Simulation summary

At the HSE06 hybrid DFT level, CaRuSi2Zn in I-4m2 shows a mean atomic volume of 16.8 Å^3/atom. According to HSE06 hybrid DFT, GeRb2Se4Zn in I-42m has a calculated bandgap of 2.72 eV. According to HSE06 hybrid DFT, BaO8SrW2 in I-4 has a calculated bandgap of 6.16 eV. At the AM05 level, L12 CrNi3 in Pm-3m (+2% uniaxial strain along [001]) shows a calculated bandgap of 0.00 eV. According to r2SCAN meta-GGA, Al5P4As in I-4m2 (at 3 GPa) has a mean atomic volume of 20.3 Å^3/atom. According to r2SCAN meta-GGA, C2SiSnY6 in Fm-3m has a mean atomic volume of 22.7 Å^3/atom. At the MACE-MPA-0 (machine-learned potential) level, CoMg2O6Sr3 in C2 shows a bulk modulus B of 82 GPa. At the DFT (PBEsol) level, BiLaO6Sc2 in Imm2 shows a calculated lowest direct band-gap energy E_dir of 2.965 eV. According to r2SCAN50, OSe3Te in P1 (+2% biaxial strain in the (010) plane, other dimensions held) has a calculated bandgap of 4.51 eV. At the optB88-vdW level, Hg3MgS2Te2 in R3m (+2% biaxial strain in the (0001) plane) shows a softest optical mode frequency at q = 0 (negative if unstable) of 15.18 cm-1. At the GFN1-xTB (tight binding) level, CGe3Si2 in I-4m2 (-0.5% biaxial strain in the (001) plane) shows a mean atomic volume of 19.6 Å^3/atom. At the HSE06+BSE level, smithsonite (ZnCO3) in R-3c (-1% biaxial strain in the (11-20) plane) shows a binding energy E_bind of the lowest momentum-direct exciton of 1.574 eV, a lowest optically allowed excitonic transition energy of 6.054 eV and a n(589 nm) with excitonic effects of 1.843. Experimentally, unstrained ZnCO3 (R-3c) has a refractive index of 1.7. According to HSE06 hybrid DFT, CuNi3PdSc in R3m has a formation energy of -0.33 eV/atom. According to DFT (PBEsol), half-Heusler MgPtSb has a bulk modulus B of 103 GPa. At the HISS+SOC level, Al7P3As3Sb in R3m (on the lattice of Ga7P3As3Sb) shows a calculated bandgap of 0.72 eV. According to PBEsol+SOC, AuInTe2 in I-42d has a VRH shear modulus G of 15.77 GPa, a Young's modulus (Voigt–Reuss–Hill average) of 42.84 GPa, an elastic tensor component C11 of 62.93 GPa, an elastic tensor component C12 of 43.90 GPa, an elastic tensor component C13 of 44.11 GPa and an elastic tensor component C33 of 62.88 GPa.